formula; space group; case; functional; computed band gap [eV]
O2SeY4; #166; +1% biaxial strain parallel to (11-20), zero out-of-plane strain; HSE06; 0.00
Ni3Te4; R-3m; -; HSE06; 0.00